* amorphous HfO2 with 6.7 OH per nm², reaction O-H* + Hf(NO3)4 → O-Hf(NO3)3* + HNO3 at a full inhibitor layer of butanethiol (bound by BuSH + OH* → C4H9S* + H2O; 3.3 per nm²), less one molecule per cell,, 1.19 nm² cell: rev-vdW-DF2//r2SCAN+rVV10 (remark: not checked against measurements; a higher saddle may lie on the way; an unconfirmed saddle; one patch of a glass that a learned potential made) transition-state energy relative to the separated reactants -1.02 eV, E<sub>a</sub> from the adsorbed state 0.41 eV, increase in TS energy caused by the inhibitor, relative to the uninhibited surface, each at its best site 0.11 eV
* clean TiN (100) facet, reaction C2H5* + H2 → C2H6 + H* at a full inhibitor layer of iodoethane (bound by EtI → C2H5* + I*; 1.7 per nm²), 1.78 nm² periodic slab, gas held at 10 Pa: transition-state theory on rev-vdW-DF2//r2SCAN+rVV10 (remark: r2SCAN+rVV10 missed its lab check on layers' densities and losses) Arrhenius activation energy of the surface reaction starting from the adsorbed state at 250 °C 0.61 eV, base-10 logarithm of the unimolecular rate constant from the adsorbed state in s⁻¹ at 250 °C 6.0, log10 of the reverse rate constant in s⁻¹ at 250 °C 3.8, −k<sub>B</sub> d ln k<sub>des</sub>/d(1/T) of the gaseous product at 250 °C 0.37 eV, log10[k<sub>des</sub>(product) (s⁻¹)] at 250 °C 11.8, decadic logarithm of the reaction probability per incident molecule at 250 °C -7.6
* (101) surface of α-cristobalite SiO<sub>2</sub> with an areal chlorine density of 4.9 nm⁻², reaction MoOCl4 → MoOCl4(Cl)* (in which the surface's Si-Cl bond parts, with what it took from the surface in brackets), surface cell area 1.63 nm²: r2SCAN+rVV10 (remark: not checked against measurements) E(adsorbed products) − E(separated reactants) -0.19 eV